| Compound | Symmetry | Theory | net magnetic moment μ [Bohr magnetons per atom] |
|---|---|---|---|
| BeMoSiO$_6$ | P1 | r2SCAN meta-GGA | 0.0 |